| Compound | Space group | Case | Method | Remark | Result |
|---|---|---|---|---|---|
| Ti3Bi | Pm-3n | Mg substituting for Bi, 1 in 8 | r²SCAN | - | substitution energy 1.54 eV |
| VZr₂Se₆ | - | neutral vanadium on the zirconium site in a sheet, cell size N_atoms = 36 | r2SCAN+D3(BJ)-ATM | - | density of states within about 0.4 eV of the Fermi level 0.374 states/eV per atom; spin polarisation near the Fermi level 73.21 %; net spin moment of the cell 5.463 μB; largest spin moment on one atom 1.486 μB |
| trigonal VInCaF₆ | No. 149 | Hᵢ×, 27-atom supercell, elemental reference states | HSE06 | doubtful: it includes the strain energy of another functional's geometry | formation energy 2.26 eV |
| orthorhombic ordered Hg₀.₅Zn₀.₅S | No. 26 | Cd(Hg), 25% Cd substitution | HSE06 | - | lattice constant a 3.978 Å; lattice constant b 6.962 Å; lattice constant c 6.562 Å; mean distance from the doped site to its 4 nearest neighbours 2.539 Å; change in volume per atom -0.192 % |
| cubic InZnLaMg | No. 216 | - | PBEsol | - | volume 23.7 Å³ per atom |
| monoclinic Mo₂La₂C₃(010) surface | No. 12 | slab thickness = 5.1 Å | r²SCAN | - | surface energy 1.62 J/m² |
| rhombohedral Pt₃Li₄Si | No. 155 | Bi(Si), site fraction 1/4 | LDA | - | density of states within about 0.4 eV of the Fermi level 0.270 states/eV per atom |
| hexagonal BiInNi₂ | No. 187 | Sb(Bi) (site 1 of 2), site fraction 1/9 | r²SCAN | - | lattice constant a 5.354 Å; lattice constant c 8.620 Å; mean distance from the doped site to its 6 nearest neighbours 2.617 Å; change in volume per atom -0.677 % |
| monoclinic ordered Sc₀.₁₂₅In₀.₇₅Ga₀.₁₂₅N | No. 12 | v(In)× (site 1 of 3), 32-atom supercell, elemental reference states | r2SCAN+D3(BJ)-ATM | doubtful: it includes the strain energy of another functional's geometry | formation energy 5.28 eV |
| triclinic Ge₆S₃SeTe₂ | No. 1 | v(S)× (5-fold site), cell size N_atoms = 24 | PBEsol | - | mean outward shift of the defect site's first shell of neighbours -0.371 Å; largest shift of a host atom 1.910 Å |
| K2NiF4-type Ca2SiO4 | I4/mmm | Lu substituting for Ca, 1 in 10 | HSE06 | - | computed widest gap near the Fermi level 5.655 eV; computed gap between filled and empty levels 0.000 eV |
| monoclinic CuSrBaAsO | No. 6 | - | PBEsol | - | longitudinal speed of sound in a polycrystal 4.241 km/s; transverse speed of sound in a polycrystal 2.397 km/s; elastic Debye temperature 282.5 K |